Simulation summary

compound, space group, system, functional, result
monoclinic ZrO2, -, -, r2SCAN, shortest O–X distance (X in the first shell) 2.056 angstrom; maximum first-shell bond length around oxygen 2.266 angstrom
YAgSeTe, R-3m, same cell size and shape as LaAgSeTe, HSE06, calculated energy band gap 2.27 eV
MgPd2Ag, Fm-3m, -, r2SCAN, D_calc 9.041 g/cm3; average nearest-neighbor distance 2.740 angstrom; lattice constant a 6.329 angstrom; shortest interatomic distance involving Pd 2.740 angstrom
BaAg2InSe4, I-42m, -, HSE06, electronic density of states near the Fermi level (within about 0.2 eV) 0.269 states/eV per atom